Simulation summary

compound  symmetry  functional  lowest optical phonon frequency at Γ (imaginary shown as negative) [cm⁻¹]
PdCo2Pt5Ni2  P2/m  EAM (force field)  44.79
LaAu2Zn2  I4/mmm  DFT-PBEsol  56.22
ScGe3  Cmcm  MACE-MPA-0 (machine-learned potential)  57.61
Cd3Lu4Ga  P4/mmm  PET-OMAD-S (machine-learned potential)  45.28
Cd4Sn2SeTe5  P3m1  MACE-MPA-0 (machine-learned potential)  11.28
AlB4P4Sb  Imm2  MACE-MPA-0 (machine-learned potential)  85.64
Ti4AlC2O  P-6m2  MACE-MPA-0 (machine-learned potential)  77.06
La4Zn2In  R-3m  DFT-HSE06  30.50